DFT results

crystal, system, method, remark, activation energy from the adsorbed state [eV], TS energy relative to separated reactants [eV]
Si(100) (2×1) reconstructed surface with every dimer atom capped by one H, "reaction AsH3 → AsH2* + H* (opening one of the surface's Si-Si bonds), slab cell with a surface area of 1.18 nm²", HSE06-D3(BJ)//r2SCAN+rVV10, r2SCAN+rVV10 missed its lab check on barriers, 1.70, 1.37
"methyl-terminated amorphous SiO2 with residual OH (2.8 Si-CH3 and 1.4 OH per nm²), a model of SiOCH", "reaction SiMe3(NHSiMe3) → hmds* + H* (by N-H scission, opening one of the surface's Si-O bonds; SiMe3(NHSiMe3) = hexamethyldisilazane), slab cell with a surface area of 1.45 nm²", r2SCAN+rVV10, this method missed its lab check on barriers; a higher saddle may lie on the way; one patch of a glass that a learned potential made; the saddle may be that of another motion; the slab may have a lower form, 2.02, 1.05